Simulation summary

amorphous InGaZnO4 (cooled at 270 K/ps), O atom (bonded to 2 In and 1 Zn at 1.99 to 2.10 Å), defect-free, quenched sample 6 | r2SCAN (remark: such values missed their lab check; a learned potential made the glass) | oxygen-17 quadrupolar coupling C_Q 3.60 MHz | η_Q 0.35
interstitial H in non-crystalline In-Ga oxide of metal ratio In:Ga = 1:2, averaged over samples, E_F at the CBM, relative to ½H₂ | HSE06 (remark: a learned potential made the glass; not checked against measurements) | E_form (q = +1, most stable site) -0.85 eV | ΔE_f(q = -1) at the lowest-energy site, with q = -1 limited to the hydride 0.61 eV
Ru(0001) with one hcp-bound O atom per four top-layer Ru atoms (2×2 periodicity), surface Ru atom (bonded to H and 9 Ru; 1.2 Å below the adsorbate-free surface's top heavy atom) beside intact adsorbed SiHMe3, surface coverage 0.99 nm⁻² | RPBE ΔSCF on r²SCAN+rVV10 geometries (remark: its lab check passed, but had no case like this; at best metastable, as a reacted form is lower) | E_B(Ru 3d5/2) (E_F = 0, calibrated to one experimental line) 279.65 eV | XPS chemical shift of Ru 3d5/2 from the substrate component -0.35 eV
formation of GeCl₃SiCl₃ from GeCl₄ and SiCl₂ via gas-phase insertion | transition-state theory with Eckart tunneling on PW6B95-D3(BJ)//ωB97X-D3(BJ) (remark: the same calculation in ωB97M-V missed its lab check on rates; may be far slower at low pressure) | log10 of the high-pressure-limit rate constant (cm³ molecule⁻¹ s⁻¹) at 100 °C -18.4 | log10 of the high-pressure-limit rate constant (cm³ molecule⁻¹ s⁻¹) at 200 °C -17.6 | log10 of the high-pressure-limit rate constant (cm³ molecule⁻¹ s⁻¹) at 300 °C -17.1 | log10 of the high-pressure-limit rate constant (cm³ molecule⁻¹ s⁻¹) at 400 °C -16.7
clean (0001) face of Al₂O₃ in the alpha phase, Cl atom (in Cl5Si2; bonded to Si, and to Al of the surface; Cl-Si 2.39 Å, Cl-surface Al 2.39 Å) of reacted Si2Cl6 (split into Cl5Si2 (on Al and O) and Cl (on Al)), surface coverage 0.73 nm⁻² | HSE06 ΔSCF on r²SCAN+rVV10 geometries (remark: its lab check passed, but had no case like this; other products may be lower) | Cl 2p3/2 binding energy (referenced to the vacuum level of the adsorbate-free surface, calibrated to one measured line) 203.76 eV
reaction SiH* → H* + Si* on Sc/Si-terminated ScSi(010) (axes c < a < b) | harmonic transition-state theory on optB88-vdW//rev-vdW-DF2 (remark: the same calculation in rev-vdW-DF2 missed its lab check on barriers; the program warned about an electronic state) | base-10 logarithm of the forward reaction rate constant in s⁻¹ at 200 °C 8.9 | base-10 logarithm of the forward reaction rate constant in s⁻¹ at 300 °C 9.6 | base-10 logarithm of the forward reaction rate constant in s⁻¹ at 400 °C 10.1 | log10(k_rev/s⁻¹) at 300 °C, per site at unit coverages 7.7
free-standing HfO₂ slab (parent phase: polar orthorhombic Pca21, orientation: (101), cation layers: 8), polar axis ∥ c, H₂O adsorbed on both sides (1 per side per 36 Å² cell), the positive side losing 1 H⁺ per cell to the negative side | r²SCAN+rVV10 (remark: not checked against measurements; sensitive to the arrangement of H; the k-mesh can miss a band edge) | electron affinity of the P+ face measured from the bulk E_C 1.46 eV | E_vac − E_CBM(bulk) at the negative polar face 1.72 eV
bond cleavage in isolated Fe(CO)(NO)₂⁻ giving Fe(CO)(NO) + NO⁻ | ωB97M-V//ωB97X-D3(BJ) (remark: not checked against measurements; spin-contaminated) | E_diss at 0 K 3.16 eV
bond scission of adsorbed CH₃CH(CH₃)O that gives CH₃C(CH₃)O* and H* on iridium (111) | harmonic transition-state theory on rev-vdW-DF2 (remark: this method missed its lab check on barriers) | base-10 logarithm of the forward reaction rate constant in s⁻¹ at 200 °C 12.0 | base-10 logarithm of the forward reaction rate constant in s⁻¹ at 300 °C 12.2 | base-10 logarithm of the forward reaction rate constant in s⁻¹ at 400 °C 12.4 | log10(k_rev/s⁻¹) at 300 °C, per site at unit coverages 9.3
gaseous Hthd⁻, doublet, anion of: 2,2,6,6-tetramethyl-3,5-heptanedione (enol) | ωB97X-D3(BJ) (remark: more diffuse functions might bind the anion more; the ion is at best metastable) | net Hirshfeld charge on the oxygen atom carrying no hydrogen atoms -0.36 e | lowest Hirshfeld spin population among the CH₃ groups 0.00 | highest Hirshfeld spin density on any one CH₃ group 0.03 | lowest Hirshfeld spin population on one C atom that bears no H 0.02 | highest Hirshfeld spin population on one C atom that bears no H 0.35 | spin population (Hirshfeld) of the OH moiety 0.11
the gas-phase dissociative ionization e⁻ + B(CO) → B + CO⁺ + 2 e⁻ | PBE0-D3(BJ)//ωB97X-D3(BJ) (remark: not checked against measurements) | thermodynamic energy threshold E_thr at 0 K 15.61 eV
gas-phase dissociation FeCpH(CO) → FeCpH + CO | ωB97M-V//ωB97X-D3(BJ) (remark: not checked against measurements) | D_0 0.70 eV